Calculated properties

Compound; System; Theory; Remark; Result
dimerized Si(100)-(2×1), θ(H) = 1 ML, one H on every dimer atom; reaction Si-H* + Hf(NEtMe)4 → Si-NEtMe* + HfH(NEtMe)3 (ligand's swap with surface hydrogen), periodic surface cell, 1.18 nm²; RPBE//r2SCAN+rVV10; "not checked against measurements; crowded by its periodic images"; "activation barrier (from the adsorbed state) 1.49 eV; transition-state energy (relative to the separated reactants) 2.15 eV; reverse barrier (from the adsorbed products) 0.17 eV"
hydroxylated α-cristobalite SiO2(101) surface with a single-silanol density of 4.9 OH/nm²; "etch step (*NH)(*O)2SiF + H(g) → (*O)2SiHF + *NH• (H• breaking the Si-N back bond, from the Si side; NH in place of one of the site's O neighbours), 1.63 nm^2 surface supercell"; RPBE//r2SCAN+rVV10; "r2SCAN+rVV10 missed its lab check on barriers; semilocal DFT tends to lower or remove radicals' barriers; the saddle may be that of another motion"; "activation barrier (from the adsorbed state) 1.72 eV; transition-state energy (relative to the separated reactants) 1.77 eV; overall barrier (largest rise from any state to a later one) 1.77 eV"